DFT results

crystal & symmetry & system & functional & result & measured \\
\hline
rock-salt LiCl & - & -2% isotropic strain within the (001) plane & HSE06@PBE & theoretical band gap 7.88 eV & unstrained LiCl (rock salt, Fm-3m): band gap 9.4 eV (mostly low-temperature values) \\
HfWC & Pnma, #62 & - & MACE-MPA-0 (machine-learned potential) & cell volume per atom 13.9 Å³/atom & - \\
AuCu3Sn4 & P2/m & -1.5% uniaxial strain along [100] & SevenNet-l3i5 (machine-learned potential) & cell volume per atom 20.3 Å³/atom & - \\
La2Ti2O7 pyrochlore & - & +2% isotropic strain within the (001) plane & PBEsol & lowest optical-branch frequency at the BZ center (negative for an imaginary mode) -155.7 cm^-1 & - \\
CoCuInSb & Pmn21, #31 & +2.4% isotropic strain within the (001) plane & optB88-vdW & N(E) within ~0.2 eV of E_F 0.691 states/eV per atom & - \\
ordered In0.75Al0.25As & P3m1, #156 & - & PBEsol & shear modulus (VRH average) 27.52 GPa; modulus of elasticity (Hill average) 71.15 GPa; stiffness matrix element C11 98.00 GPa; stiffness matrix element C12 43.40 GPa; stiffness matrix element C13 29.80 GPa; stiffness matrix element C33 112.5 GPa & - \\
Fe5Co2Ni3 & P2/m, #10 & +1% [010] uniaxial strain & PBEsol & longest Co bond length in the first coordination shell 2.510 Å; mean ε_trans -0.292 % & - \\
rock-salt LaP & - & - & PBE & crystallographic density D_x 5.097 g/cm3; mean nearest-neighbour (NN) spacing 3.025 Å; length of lattice vector a 6.049 Å; mean bond length between the P site and its 6 nearest neighbours 3.025 Å & density 5.157 g/cm³ (X-ray), a = 6.02 Å (cubic) \\
NaBiS2 & R-3m, #166 & - & PBEsol & lowest optical-branch frequency at the BZ center (negative for an imaginary mode) 92.32 cm^-1 & - \\
CdScInO4 & R3m, #160 & uniaxially strained by +3% along [0001], zero transverse strain & SevenNet-0 (machine-learned potential) & E(ε) − E(0) 7.793 meV/atom; uniaxial tensile stress (negative in compression) 5.696 GPa & - \\
SnGeS2TeSe & - & sheet, +1% in-plane uniaxial strain perpendicular to the shortest lattice vector & PBE & length of lattice vector a 3.647 Å; b 13.11 Å; mean nearest-neighbour (NN) spacing 2.578 Å; out-of-plane distance between the outermost atoms 3.946 Å; shortest Te–neighbor distance in the first coordination shell 2.830 Å; longest Te bond length in the first coordination shell 2.962 Å & - \\
AgH4YO4 & P2/m & - & PBE+D3(BJ) & cell volume per atom 10.6 Å³/atom & - \\
Sr2ZrTiO6 & Fm-3m, #225 & uniaxially strained by +3% along [111], zero transverse strain & PBEsol & E(ε) − E(0) 9.553 meV/atom; uniaxial tensile stress (negative in compression) 7.814 GPa & - \\
ScInGaN3 & P3m1 & - & PET-OMAD-S (machine-learned potential) & ΔE_f -0.66 eV atom⁻¹ & - \\
ordered ZrGe0.75Sn0.25 & P3m1, #156 & +1.2% isotropic strain within the (0001) plane & PBEsol & strain along the (0001) plane normal -1.064 % & - \\
Ga2AlNAs2 & Imm2, #44 & - & PBE & ΔE_f -0.36 eV atom⁻¹ & - \\